Compound; Symmetry; System; Theory; Remark; Result
PbZrO3; Amm2; -; r2SCAN meta-GGA; -; mean electron effective mass 0.36 electron masses
Zr4Co7Ge6; Im-3m; +1.5% uniaxial strain along [001]; MACE-MPA-0 (machine-learned potential); -; volume 15 Å³ per atom
rock-salt TiC; -; -; r2SCAN meta-GGA; "doubtful; without LO-TO splitting"; highest zone-center phonon frequency 510 cm⁻¹
TiP; No. 225; NaCl-type starting structure; r2SCAN meta-GGA; doubtful: it includes the strain energy of another functional's geometry; energy relative to the P63/mmc structure -36.22 meV/atom
NbMoN2; P-3m1; +1% biaxial strain in the (10-10) plane; DFT (PBEsol); -; computed band gap 0.0 eV
Ni9Fe2Mn; No. 65; -1.5% isotropic strain within the (001) plane; DFT (PBE); -; "density of states within about 0.4 eV of the Fermi level 0.800 states/eV per atom; spin polarisation near the Fermi level -33.03 %; largest spin moment on one atom 3.161 μB"
GaPb2SbO6; No. 123; -; MACE-MPA-0 (machine-learned potential); -; volume 13 Å³ per atom
ordered Ge0.8125Sn0.1875; No. 8; -; DFT (PBEsol); -; formation energy 0.0 eV per atom
ReWS4; -; two-dimensional crystal, in-plane uniaxial ε = +2%, ⊥ shortest lattice translation; DFT (PBE); -; density of states within about 0.2 eV of the Fermi level 0.434 states/eV per atom
Ti; Im-3m; -; rev-vdW-DF2; -; "density of states within about 0.2 eV of the Fermi level 2.201 states/eV per atom; mean Fermi velocity 3.080 10⁵ m/s"
WMo2ReS8; P3m1; -; r2SCAN meta-GGA; -; "density of states within about 0.4 eV of the Fermi level 0.209 states/eV per atom; spin polarisation near the Fermi level 41.95 %; largest spin moment on one atom 0.681 μB"
Mg3SeTe2; No. 156; -1% isotropic strain within the (0001) plane; r2SCAN+D4; -; volume 30 Å³ per atom
LaNi3B2; P6/mmm; on the lattice of LaRh3B2; r2SCAN meta-GGA; -; net magnetic moment 0.1 μB per atom
Co3Ti3Ge2Si; No. 189; +0.5% isotropic strain within the (0001) plane; DFT-LDA; doubtful: the average over energy may be far from the value at the Fermi level itself, and can even change the other way; density of states within about 0.2 eV of the Fermi level 0.928 states/eV per atom
SnFeCu2Se4; No. 42; -2.4% isotropic strain within the (100) plane; DFT (PBEsol); -; "density of states within about 0.4 eV of the Fermi level 0.421 states/eV per atom; largest spin moment on one atom 3.007 μB"
ReSbBr; P-6m2; -; rVV10; -; formation energy 0.5 eV per atom
FeCoB2; Pmn21; -1% biaxial strain in the (010) plane; SevenNet-0 (machine-learned potential); -; "energy relative to the unstrained cell 1.703 meV/atom; mean in-plane stress, positive in tension -3.532 GPa"
TaW7; C2/m; -2.25% biaxial strain in the (001) plane; BLYP; -; density of states within about 0.2 eV of the Fermi level 0.423 states/eV per atom
ordered Cd0.75Zn0.25Se; No. 4; uniaxial strain ε = +1% along [001]; PET-OMAD-S+D3(BJ) (machine-learned potential); -; volume 26 Å³ per atom
FeRuBi2O6; No. 146; [0001] axis strained by +1.6%, remaining dimensions unchanged; r2SCAN meta-GGA; -; computed band gap 0.0 eV
zinc-blende SiC; -; uniaxial strain ε = -2.4% along [001]; Tersoff (force field); -; "energy relative to the unstrained cell 6.688 meV/atom; uniaxial stress, positive in tension -9.304 GPa"
BiSbTe3; No. 160; 50% unlike-species pairs, R3m ordering; PBE+D3(BJ); -; formation energy -0.2 eV per atom
AgK5S3; No. 189; using the K5AgSe3 cell parameters; DFT (PBEsol); -; mean electron effective mass 0.30 electron masses
TiSiC2; No. 156; -; DFT (PBEsol); -; bulk modulus 192 GPa